## CaWO4 (C2/c, monoclinic), Ta substituting for Ca, on 1 of 4 sublattice sites
DFT (r2SCAN) results
remark: doubtful: the moment doesn't fit the electron count, so bands are partly filled on this k-mesh
total magnetic moment per cell: 2.542 μ_B
largest atomic spin magnetic moment: 0.685 μ_B

## CuSO3 (C2/m), neutral Cu interstitial, 30-atom cell
r2SCAN+D3(BJ) results
remark: doubtful: the moment doesn't fit the electron count, so bands are partly filled on this k-mesh
total magnetic moment per cell: 0.816 μ_B
largest atomic spin magnetic moment: 0.543 μ_B

## Cd5B3O9Cl (Cm), neutral Cd vacancy (next to 2 Cl and 4 O), 36-atom cell
WC results
total magnetic moment per cell: 2 μ_B
largest atomic spin magnetic moment: 0.158 μ_B

## LiSc2NbO6 (R3, rhombohedral), neutral Nb vacancy defect, 40-atom host supercell
r2SCAN+rVV10 results
total magnetic moment per cell: 5 μ_B
largest atomic spin magnetic moment: 0.779 μ_B

## Pb3Hf2TiO9 (P3m1), Nb substituting for Hf (site 1 of 2), 1 in 4
DFT-PBEsol results
remark: doubtful: the moment doesn't fit the electron count, so bands are partly filled on this k-mesh
total magnetic moment per cell: 0.500 μ_B
largest atomic spin magnetic moment: 0.222 μ_B

## In5Ga3P4As4 (Cm), Ru substituting for Ga (site 2 of 3), 1 in 6
hybrid DFT (HSE06) results
remark: doubtful
total magnetic moment per cell: 0.500 μ_B
largest atomic spin magnetic moment: 0.405 μ_B

## LaHfNO2 (I2_12_12_1, orthorhombic), neutral La vacancy defect, 30-atom host supercell
DFT (r2SCAN) results
total magnetic moment per cell: 3 μ_B
largest atomic spin magnetic moment: 0.419 μ_B

## tetragonal H6PNO4, Si substituting for N, on 1 of 4 sublattice sites
PBE0 results
total magnetic moment per cell: 1 μ_B
largest atomic spin magnetic moment: 0.227 μ_B

## Na2HOBr (P2_1/m, monoclinic), neutral Na vacancy defect (4-fold site), 30-atom host supercell
r2SCAN+D4 results
remark: doubtful: the moment doesn't fit the electron count, so bands are partly filled on this k-mesh
total magnetic moment per cell: 0.669 μ_B
largest atomic spin magnetic moment: 0.120 μ_B

## CdZn7O8 (Pmm2), N substituting for O (site 1 of 5), 1 in 16
r2SCAN+D3(BJ)-ATM results
total magnetic moment per cell: 1 μ_B
largest atomic spin magnetic moment: 0.432 μ_B

## CoAl (P3m1, trigonal), Cu substituting for Co (site 2 of 4), 25% Cu-doped
DFT-PBEsol results
remark: doubtful
total magnetic moment per cell: 2.558 μ_B

## ordered In0.5Ga0.5Se0.5Te0.5 (R3m, rhombohedral), neutral In vacancy defect (next to 1 Ga and 3 Te), 32-atom host supercell
HSE06+D3(BJ) results
remark: doubtful
total magnetic moment per cell: 0.000 μ_B
largest atomic spin magnetic moment: 0.000 μ_B

## TiCo6Si6 (P-31m, trigonal), Ga substituting for Si (site 1 of 3), on 1 of 18 sublattice sites
DFT-PBEsol results
remark: doubtful
total magnetic moment per cell: 1.468 μ_B

## ordered Mg0.5Cd0.5S0.5Se0.5 (Cm, monoclinic), Cu substituting for Mg (next to 1 S and 3 Se), on 1 of 8 sublattice sites
DFT-PBEsol results
remark: doubtful: the moment doesn't fit the electron count, so bands are partly filled on this k-mesh
total magnetic moment per cell: 0.555 μ_B
largest atomic spin magnetic moment: 0.183 μ_B

## BaLaMnNbO6 (P1, triclinic), neutral O vacancy defect (site 1 of 6), 30-atom host supercell
PBEsol+U results
remark: not the ground state
total magnetic moment per cell: 15 μ_B
largest atomic spin magnetic moment: 4.589 μ_B

## spinel Ni2GeO4, B substituting for Ge, on 1 of 4 sublattice sites
PBEsol+SOC results
remark: doubtful: the moment doesn't fit the electron count, so bands are partly filled on this k-mesh
total magnetic moment per cell: 16.38 μ_B
largest atomic spin magnetic moment: 1.555 μ_B
maximum magnitude of the site-projected orbital moment: 0.139 μ_B

## KNa2ScBr6 (R3), Ti substituting for Sc, 1 in 4
DFT-PBEsol results
total magnetic moment per cell: 1 μ_B
largest atomic spin magnetic moment: 0.878 μ_B

## Cs2TiSb2 (Ibam, orthorhombic), neutral Sb vacancy defect, 30-atom host supercell
DFT (r2SCAN) results
total magnetic moment per cell: 3 μ_B
largest atomic spin magnetic moment: 1.209 μ_B

## ordered AlTe0.5Se0.5 (P3m1, trigonal), Ge substituting for Al (site 2 of 4), on 1 of 16 sublattice sites
DFT (LDA) results
remark: doubtful: the moment doesn't fit the electron count, so bands are partly filled on this k-mesh
total magnetic moment per cell: 0.556 μ_B
largest atomic spin magnetic moment: 0.143 μ_B

## Ti4AlN3 (P6_3/mmc, hexagonal), Ca substituting for Ti (3-fold site), 3.12% Ca-doped
hybrid DFT (HSE06) results
remark: doubtful
total magnetic moment per cell: 0.500 μ_B
largest atomic spin magnetic moment: 0.077 μ_B

## K2Ca2PAs (P4mm), neutral Ca vacancy, 24-atom cell
r2SCAN+D3(BJ)-ATM results
total magnetic moment per cell: 2 μ_B
largest atomic spin magnetic moment: 0.355 μ_B

## MgLa2HfO6 (P21/c), N substituting for O (site 1 of 3), 1 in 24
vdW-DF results
total magnetic moment per cell: 1 μ_B
largest atomic spin magnetic moment: 0.758 μ_B

## RbSO2H (C2/m, monoclinic), Ba substituting for Rb (5-fold site), on 1 of 8 sublattice sites
DFT-PBEsol results
total magnetic moment per cell: 1 μ_B
largest atomic spin magnetic moment: 0.282 μ_B

## α-Zn3V2O8, Re substituting for Zn (site 2 of 2), on 1 of 6 sublattice sites
DFT (r2SCAN) results
total magnetic moment per cell: 0.989 μ_B
largest atomic spin magnetic moment: 0.224 μ_B

## chalcopyrite CuBSe2, Ti substituting for Cu, on 1 of 8 sublattice sites
DFT-PBEsol results
total magnetic moment per cell: 2.925 μ_B
largest atomic spin magnetic moment: 1.560 μ_B

## CsLi2H3O3 (P21/m), P substituting for O (site 2 of 3), 4.17% P
DFT (r2SCAN) results
remark: doubtful: it relaxed to a cell whose proportions differ from the given one's by over 8%
total magnetic moment per cell: 1 μ_B
largest atomic spin magnetic moment: 0.114 μ_B

## Nb3Co3GeSi2 (P-6, hexagonal), Ga substituting for Si (next to 3 Co and 6 Nb), 25% Ga-doped
WC results
total magnetic moment per cell: 2.3 μ_B
largest atomic spin magnetic moment: 0.373 μ_B

## MgZrF6 (Fm-3m, cubic), vanadium substituting for Zr, on 1 of 4 sublattice sites
mBEEF results
total magnetic moment per cell: 1 μ_B
largest atomic spin magnetic moment: 1.050 μ_B

## M-YTaO4 (C2/c), Ge substituting for Ta, 1 in 4
optPBE-vdW results
total magnetic moment per cell: 1 μ_B
largest atomic spin magnetic moment: 0.146 μ_B

## CrSCl (Pmmn, orthorhombic), neutral S on the Cl site, 24-atom host supercell
r2SCAN+rVV10 results
total magnetic moment per cell: 23 μ_B
largest atomic spin magnetic moment: 2.884 μ_B

## ordered AlAs0.5Sb0.5 (Pm, monoclinic), Cd substituting for Al (site 5 of 6), 8.33% Cd-doped
DFT (r2SCAN) results
remark: doubtful: the moment doesn't fit the electron count, so bands are partly filled on this k-mesh
total magnetic moment per cell: 0.554 μ_B
largest atomic spin magnetic moment: 0.075 μ_B

## RbCuCl3 (C2/c), neutral H interstitial, 40-atom cell
DFT (r2SCAN) results
total magnetic moment per cell: 7 μ_B
largest atomic spin magnetic moment: 0.577 μ_B